Simulation summary

amorphous Si-La-O-N (cation ratio Si:La = 80:20, N/(N+O) = 0.3) was studied in DFT (r2SCAN) (remark: a learned potential made the glass), where its formation energy per atom equals -2.455 eV/atom.

Within r2SCAN+rVV10, amorphous As–Te–Se (28 at.% As, 42 at.% Te and 30 at.% Se) (remark: a learned potential made the glass) is found to have a density ρ of 5.107 g/cm³, a modulus of elasticity in tension of 17.3 GPa, an average coordination number Z of 2.33, a mean nearest-neighbour bond distance of 2.587 Å and a formation energy per atom of 0.0531 eV/atom.

amorphous Ti82Bi18 oxide was studied in r2SCAN with HSE06's shift (remark: a learned potential made the glass), where its computed optical band gap Eg from the Tauc plot equals 3.83 eV and its n at 633 nm equals 2.433.

Within r2SCAN+rVV10, amorphous TaAlNbOx (Ta:Al:Nb = 80:12:8) (remark: a learned potential made the glass) is found to have a density ρ of 6.874 g/cm³, a modulus of elasticity in tension of 91.3 GPa, an average cation coordination number of 5.47, a mean nearest-neighbour bond distance of 1.942 Å and a formation energy per atom of -3.02 eV/atom.